DFT results

formula, space group, system, functional, remark, result
monoclinic zirconia, -, "substitutional Se on the O site, charge +3, spin 1/2, on the O site with 3 Zr at a mean 2.09 Å, about C1 symmetry, nucleus: O with 4 Zr at 2.11 to 2.33 Å, 3.07 Å from the atom with the most spin", PBEsol on HSE06 geometries, this charge is never the stable one, isotropic ¹⁷O hyperfine coupling a -3.45 MHz; axial ¹⁷O hyperfine coupling b (A∥ = a + 2b) -2.47 MHz; quadrupole coupling eQVzz/h of ¹⁷O -0.91 MHz; net spin on the atom (in its Voronoi cell) 0.019 electrons
hafnium oxide, "Pca2₁, no. 29", "O-O pair (Oᵢ–Oᵢ), charge -1, spin 1/2, about C1 symmetry, nucleus: O with 3 Hf at 2.04 to 2.17 Å, 2.51 Å from the atom with the most spin", PBEsol on HSE06 geometries, this charge is never the stable one; the electron may be partly the host's own, isotropic ¹⁷O hyperfine coupling a -5.37 MHz; axial ¹⁷O hyperfine coupling b (A∥ = a + 2b) -7.52 MHz; quadrupole coupling eQVzz/h of ¹⁷O 1.41 MHz; net spin on the atom (in its Voronoi cell) 0.046 electrons
sapphire (alumina), -, "C-Zr pair (C_Al–Zr_Al), charge +1, spin 1/2, about C3 symmetry, nucleus: O with 2 Al at 1.77 to 1.80 Å and 1 Zr at 2.00 Å, 2.66 Å from the atom with the most spin, mean of 3 alike", HSE06, this charge is never the stable one, isotropic ¹⁷O hyperfine coupling a -6.51 MHz; axial ¹⁷O hyperfine coupling b (A∥ = a + 2b) -3.18 MHz; quadrupole coupling eQVzz/h of ¹⁷O -3.05 MHz; field-gradient asymmetry η 0.32; net spin on the atom (in its Voronoi cell) 0.020 electrons; net s spin on the atom (in its PAW sphere) 0.001 electrons